Simulation summary

## strontium nickel indium oxide (Sr3NiInO6) (space group C2/c)
HSE06 results
calculated Eg (direct): 2.45 eV

## Cs2NpBr5Cl (space group I4mm)
r²SCAN+rVV10 results
calculated Eg (direct): 1.76 eV
bandgap calculated with spin–orbit coupling (SOC): 1.60 eV

## C16H18Cu3N2O18P4 (space group P-1)
r²SCAN+rVV10 results
calculated Eg (direct): 1.71 eV

## cesium thallium uranium bromide (CsTlUBr6) (space group P-31c)
HSE06 results
calculated Eg (direct): 2.99 eV